DFT results

Formula	Case	Method	Remark	Elastic constant C11 [GPa]	Elastic constant C12 [GPa]	Elastic constant C13 [GPa]	Elastic constant C33 [GPa]	Elastic constant C44 [GPa]
wz-AlN:Ca,Ti with 16.7% Ca and 16.7% Ti as percentages of all cation sites	stress-free, one quasi-random Al32Ca8Ti8N48 cell, single domain	DFT-r2SCAN	not checked against measurements	287	131	111	242	86